At the r2SCAN+U (on a learned potential's structures, which DFT didn't relax again where its forces were small, with any size correction from that potential's own relaxations) level, Mg4NiO5 (Fdd2) (ion: O, by: vacancy, directions: 1) (remark: here with no correction for the supercell's size) shows a migration barrier for O by vacancies along the easiest path of 0.53 eV.
At the r2SCAN (on a learned potential's structures, which DFT didn't relax again where its forces were small, with any size correction from that potential's own relaxations) level, LaAgTa2O7 (Imma) (ion: O, by: vacancy, directions: 1) shows a migration barrier for O by vacancies along the easiest path of 2.04 eV.
According to r2SCAN+D4 (on a learned potential's structures, which DFT didn't relax again where its forces were small, with any size correction from that potential's own relaxations), LiUO3Br (Imma) (ion: O, by: vacancy, directions: 1) has a migration barrier for O by vacancies along the easiest path of 0.13 eV.
According to r2SCAN+rVV10 (on a learned potential's structures, which DFT didn't relax again where its forces were small, with any size correction from that potential's own relaxations), YSn2O3Cl (P4/nmm) (ion: O, by: vacancy, directions: 1) has a migration barrier for O by vacancies along the easiest path of 0.33 eV.
At the r2SCAN+U (on a learned potential's structures, which DFT didn't relax again where its forces were small, with any size correction from that potential's own relaxations) level, TiGeO4 (Pmma) (ion: O, by: vacancy, directions: 1) shows a migration barrier for O by vacancies along the easiest path of 0.29 eV.
According to r2SCAN+U (on a learned potential's structures, which DFT didn't relax again where its forces were small, with any size correction from that potential's own relaxations), Ba3Cu3Sc4O12 (I4/mcm) (remark: here with no correction for the supercell's size) has a migration barrier for O by vacancies along the easiest path of 1.05 eV.
According to r2SCAN (on a learned potential's structures, which DFT didn't relax again where its forces were small, with any size correction from that potential's own relaxations), calcium orthotellurate (Ia-3) (ion: O, by: vacancy, directions: 1) has a migration barrier for O by vacancies along the easiest path of 0.82 eV.
At the r2SCAN+U (on a learned potential's structures, which DFT didn't relax again where its forces were small, with any size correction from that potential's own relaxations) level, MgFeO2 (Amm2) (ion: O, by: vacancy, directions: 1) (remark: here with no correction for the supercell's size) shows a migration barrier for O by vacancies along the easiest path of 1.34 eV.
At the r2SCAN+rVV10 (on a learned potential's structures, which DFT didn't relax again where its forces were small, with any size correction from that potential's own relaxations) level, Sn5O6 (P2/c) (ion: O, by: vacancy, directions: 1) shows a migration barrier for O by vacancies along the easiest path of 0.29 eV.
At the r2SCAN (on a learned potential's structures, which DFT didn't relax again where its forces were small, with any size correction from that potential's own relaxations) level, Ca4Al6O13 (I-43m) (ion: O, by: vacancy, directions: 1) (remark: here with no correction for the supercell's size) shows a migration barrier for O by vacancies along the easiest path of 2.24 eV.
According to r2SCAN (on a learned potential's structures, which DFT didn't relax again where its forces were small, with any size correction from that potential's own relaxations), RbLa2InO5 (Pnma) (ion: O, by: vacancy, directions: 1) has a migration barrier for O by vacancies along the easiest path of 0.36 eV.
According to r2SCAN+U (on a learned potential's structures, which DFT didn't relax again where its forces were small, with any size correction from that potential's own relaxations), CuZn3B6O13 (Cm) (ion: O, by: vacancy, directions: 1) (remark: here with no correction for the supercell's size) has a migration barrier for O by vacancies along the easiest path of 0.92 eV.
According to r2SCAN (on a learned potential's structures, which DFT didn't relax again where its forces were small, with any size correction from that potential's own relaxations), Ca2TaSbO7 (P-4m2) (ion: O, by: vacancy, directions: 1) has a migration barrier for O by vacancies along the easiest path of 3.47 eV.
At the r2SCAN+U (on a learned potential's structures, which DFT didn't relax again where its forces were small, with any size correction from that potential's own relaxations) level, CuB2O4 (I-42d) (ion: O, by: vacancy, directions: 1) shows a migration barrier for O by vacancies along the easiest path of 1.27 eV.
At the r2SCAN+U (on a learned potential's structures, which DFT didn't relax again where its forces were small, with any size correction from that potential's own relaxations) level, CuMg4O5 (C2/m) shows a migration barrier for O by vacancies along the easiest path of 2.13 eV.
At the r2SCAN (on a learned potential's structures, which DFT didn't relax again where its forces were small, with any size correction from that potential's own relaxations) level, Zn2PtO4 (P2/c) (remark: here with no correction for the supercell's size) shows a migration barrier for O by vacancies along the easiest path of 1.76 eV.
At the r2SCAN+U (on a learned potential's structures, which DFT didn't relax again where its forces were small, with any size correction from that potential's own relaxations) level, Ba8Y4CuW3O24 (I4/mmm) (remark: here with no correction for the supercell's size) shows a migration barrier for O by vacancies along the easiest path of 1.51 eV.
At the r2SCAN (on a learned potential's structures, which DFT didn't relax again where its forces were small, with any size correction from that potential's own relaxations) level, andalusite-type Al2GeO5 shows a migration barrier for O by vacancies along the easiest path of 1.21 eV.
According to r2SCAN (on a learned potential's structures, which DFT didn't relax again where its forces were small, with any size correction from that potential's own relaxations), BiGaTeO6 (P-31c) (ion: O, by: vacancy, directions: 1) (remark: here with no correction for the supercell's size) has a migration barrier for O by vacancies along the easiest path of 1.75 eV.
According to r2SCAN+rVV10 (on a learned potential's structures, which DFT didn't relax again where its forces were small, with any size correction from that potential's own relaxations), LiUO3Cl (Imma) (ion: O, by: vacancy, directions: 1) has a migration barrier for O by vacancies along the easiest path of 0.13 eV.
At the r2SCAN (on a learned potential's structures, which DFT didn't relax again where its forces were small, with any size correction from that potential's own relaxations) level, strontium zinc oxide (Pnma) (ion: O, by: vacancy, directions: 1) shows a migration barrier for O by vacancies along the easiest path of 0.93 eV.
According to r2SCAN+U (on a learned potential's structures, which DFT didn't relax again where its forces were small, with any size correction from that potential's own relaxations), delafossite cuprous aluminate (R-3m) (ion: O, by: vacancy, directions: 1) has a migration barrier for O by vacancies along the easiest path of 1.22 eV.
According to r2SCAN+U (on a learned potential's structures, which DFT didn't relax again where its forces were small, with any size correction from that potential's own relaxations), NiAlCrO4 (Imma) (ion: O, by: vacancy, directions: 1) (remark: here with no correction for the supercell's size) has a migration barrier for O by vacancies along the easiest path of 0.51 eV.